Simulation summary

formula	symmetry	case	theory	remark	electron effective mass m* [m0]	measured
Ga4PAs3	I-42m, no. 121	-	PBE	-	0.03	GaP0.25As0.75 (alloy, F-43m): electron mass = 0.15 m_e (5.7e+18 carriers per cm³, 300 K, n-type, reflectivity and Faraday rotation)
TiO2	Fd-3m, no. 227	pressurized to 1.5 GPa	MS2	-	0.97	TiO2 (anatase, I41/amd) at ambient pressure: electron mass = 1 m_e (single crystal)
CdSnO2	P4mm, no. 99	-	r2SCAN	-	0.42	-
SnHfSi2O8	Imm2, no. 44	using the SnGeSi2O8 cell parameters	PBEsol	-	0.39	-
ScGa2AlO6	Cm, no. 8	-	PBE	-	0.34	-
GaLuO3	Cm, no. 8	-	PBE+D3	doubtful: the cells may differ in a second way, such as a distortion that only some of them made, so their differences needn't come from the stated change	0.33	-
Ga2B2N3As	Pmm2, no. 25	pressurized to 2 GPa	rVV10	-	0.27	-
GeSi4C5	R3m, no. 160	-	mBJ	-	0.40	-
Zn2InAl3O8	Cm	+2% uniaxial strain along [100]	PBEsol+D3(BJ)	-	0.29	-
NaLiAl2O4	Pc, no. 7	-	TPSS	-	0.44	-
BaSrTi2O6	Fm-3m, no. 225	uniaxially strained by -0.5% along [110]	PBE	-	0.59	-
thenardite (Na2SO4)	Fddd, no. 70	+4.5% (001) biaxial strain, out-of-plane dimension fixed	WC	-	0.52	-
B4P2AsSb	Pmm2	-	LDA	-	0.30	-
MoWO4	P-6m2, no. 187	-	revTPSS	-	0.63	-
BaZrS3	P63/mmc, no. 194	-	r²SCAN+SOC	doubtful: the gap is so narrow that the bands may be inverted	0.17	-
CsRbAgSbCl6	F-43m, no. 216	-	LDA	-	0.34	-